| formula | symmetry | case | method | remark | static εr |
|---|---|---|---|---|---|
| Be2MgSeS2 | Cc | - | DFT-PBEsol | - | 8 |
| ordered Ga0.5Al0.5N | Cm | +1.5% uniaxial strain along [100] | DFT-r2SCAN | - | 9 |
| Bi3InTl3Ba4As | Cm | - | DFT-PBEsol | doubtful | 20 |
| Bi2SO6 | Ccce | - | DFT-PBEsol | - | 44 |
| AgBa2NaBr6 | R3 | - | DFT-r2SCAN | - | 7 |
| BiMg4SbN6 | Cm | - | DFT-PBEsol | doubtful | 11 |
| AlGa2YN4 | Pm | - | DFT-PBEsol | - | 12 |
| Zn3CdMgS5 | R3m | - | DFT-PBEsol | - | 9 |